Q: What does transition-state theory on rev-vdW-DF2//r2SCAN+rVV10 give for the reaction C6H12BO3* + H* → C6H13BO3 at a full inhibitor layer of pinacolborane (bound by HBpin + H* → BC6H12O2* + H2; 2.8 per nm²) on amorphous SiO2 with 4.1 OH per 100 Å² of surface (1.45 nm² of surface per supercell) (remark: r2SCAN+rVV10 missed its lab check on layers' densities and losses; one patch of a glass that a learned potential made; the loss may only thin the layer; the reference surface relaxed to a lower form; the slab has a lower form)?
A: The log10 of the net rate per site in s⁻¹, ignoring competing reactions (150 °C) is -6.2, the log10 of the net rate per site in s⁻¹, ignoring competing reactions (250 °C) is -2.6, the log10 of the net rate per site in s⁻¹, ignoring competing reactions (350 °C) is -0.2 and the log10 of the net rate per site in s⁻¹, ignoring competing reactions (450 °C) is 1.5.

Q: What does transition-state theory on HSE06-D3(BJ)//r2SCAN+rVV10 give for the reaction C2H5S* → C2H4 + S* + H* at a full inhibitor layer of ethanethiol (bound by EtSH + OH* → C2H5S* + H2O; 3.3 per nm²) on amorphous HfO2 with 6.7 OH per nm² (1.19 nm² cell) (remark: r2SCAN+rVV10 missed its lab check on layers' densities and losses; one patch of a glass that a learned potential made; the reference surface relaxed to a lower form; with estimated vibrations)?
A: The log10 of the net rate per site in s⁻¹, ignoring competing reactions (150 °C) is -11.6, the log10 of the net rate per site in s⁻¹, ignoring competing reactions (250 °C) is -7.0, the log10 of the net rate per site in s⁻¹, ignoring competing reactions (350 °C) is -3.9 and the log10 of the net rate per site in s⁻¹, ignoring competing reactions (450 °C) is -1.6.

Task: estimate the transition-state theory on ωB97M-V//r2SCAN+rVV10 result for the reaction O-H* + HfI4 → O-HfI3* + HI on OH- and NH-terminated β-Si3N4(0001) (6.0 OH/nm², 6.0 NH/nm²) (1.50 nm² periodic slab, gas held at 10 Pa) (remark: r2SCAN+rVV10 missed its lab check on sticking probabilities; a lower path may exist; includes a surface proton's move; the slab has a lower form).
Answer: log10 of the net rate per site in s⁻¹, ignoring competing reactions (150 °C) -7.1, log10 of the net rate per site in s⁻¹, ignoring competing reactions (250 °C) -3.2, log10 of the net rate per site in s⁻¹, ignoring competing reactions (350 °C) -1.0 and log10 of the net rate per site in s⁻¹, ignoring competing reactions (450 °C) -0.8

Task: estimate the transition-state theory on rev-vdW-DF2//r2SCAN+rVV10 result for the reaction O-H* + SiH3Cl → O-SiH3* + HCl on amorphous Al2O3 with 7.2 OH per 100 Å² of surface (1.11 nm² periodic slab, gas held at 10 Pa) (remark: this method missed its lab check on sticking probabilities; a higher saddle may lie on the way; includes a surface proton's move; one patch of a glass that a learned potential made; other bonds change too; the saddle may be that of another motion; the slab has a lower form).
Answer: log10 of the net rate per site in s⁻¹, ignoring competing reactions (150 °C) 0.7, log10 of the net rate per site in s⁻¹, ignoring competing reactions (250 °C) 0.5, log10 of the net rate per site in s⁻¹, ignoring competing reactions (350 °C) 0.4 and log10 of the net rate per site in s⁻¹, ignoring competing reactions (450 °C) 0.3

Q: What does transition-state theory on optB88-vdW//r2SCAN+rVV10 give for the reaction HfCp(NMe2)3 → Hf(C5H5)(NMe2)2* + NMe2* (HfCp(NMe2)3 = (cyclopentadienyl)tris(dimethylamido)hafnium) at a full inhibitor layer of butylphosphonic acid (bound by BuPO3H2 → PC4H10O3* + ½ H2; 5.7 per nm²), less one molecule per cell, on Ru (0001), bare (1.57 nm² periodic slab, gas held at 10 Pa) (remark: not checked against measurements; a surface atom is drawn up, over an unknown barrier; from a constrained structure, not a true saddle; its electronic state is in doubt; the final products' energy is unknown; the reference layer relaxed to a lower form; with estimated vibrations)?
A: The log10 of the net rate per site in s⁻¹, ignoring competing reactions (150 °C) is -85.3, the log10 of the net rate per site in s⁻¹, ignoring competing reactions (250 °C) is -70.3 and the log10 of the net rate per site in s⁻¹, ignoring competing reactions (350 °C) is -60.1.

Q: What does transition-state theory on HSE06-D3(BJ)//r2SCAN+rVV10 give for the reaction Ru(EtCp)(dmpd) → Ru(EtCp)* + dmpd* (Ru(EtCp)(dmpd) = (2,4-dimethylpentadienyl)(ethylcyclopentadienyl)ruthenium) on amorphous Ta2O5 with 4.7 OH per nm² (1.27 nm² cell, gas at 10 Pa) (remark: r2SCAN+rVV10 missed its lab check on sticking probabilities; a lower path may exist; one patch of a glass that a learned potential made; the product can fall back, so it assumes a further step that takes 1 s; the slab has a lower form; with estimated vibrations)?
A: The log10 of the net rate per site in s⁻¹, ignoring competing reactions (150 °C) is -31.7, the log10 of the net rate per site in s⁻¹, ignoring competing reactions (250 °C) is -25.6, the log10 of the net rate per site in s⁻¹, ignoring competing reactions (350 °C) is -23.2 and the log10 of the net rate per site in s⁻¹, ignoring competing reactions (450 °C) is -21.9.

Q: What does transition-state theory on r2SCAN+rVV10 give for the reaction [CHO2]* + HfCp(NMe2)3 → NMe2* + [CHO2]Hf(C5H5)(NMe2)2* (HfCp(NMe2)3 = (cyclopentadienyl)tris(dimethylamido)hafnium) at a full inhibitor layer of HCOOH (bound by HCOOH → CHO2* + ½ H2; 7.4 per nm²), less one molecule per cell, on W (110), bare (1.48 nm² periodic slab, gas held at 10 Pa) (remark: not checked against measurements; an unconfirmed saddle; with estimated vibrations)?
A: The log10 of the net rate per site in s⁻¹, ignoring competing reactions (150 °C) is -25.8, the log10 of the net rate per site in s⁻¹, ignoring competing reactions (250 °C) is -22.3 and the log10 of the net rate per site in s⁻¹, ignoring competing reactions (350 °C) is -19.8.

Task: estimate the transition-state theory on optB88-vdW//r2SCAN+rVV10 result for the reaction [C6H6N]* + Ru(tmm)(CO)3 → [C6H6N]Ru(tmm)(CO)2* + CO (Ru(tmm)(CO)3 = tricarbonyl(trimethylenemethane)ruthenium) at a full inhibitor layer of aniline (bound by aniline → C6H6N* + ½ H2; 4.5 per nm²), less one molecule per cell, on bare (100) face of TiN (1.78 nm² periodic slab, gas held at 10 Pa) (remark: not checked against measurements; an unconfirmed saddle; with estimated vibrations).
Answer: log10 of the net rate per site in s⁻¹, ignoring competing reactions (150 °C) -22.6, log10 of the net rate per site in s⁻¹, ignoring competing reactions (250 °C) -18.7 and log10 of the net rate per site in s⁻¹, ignoring competing reactions (350 °C) -16.1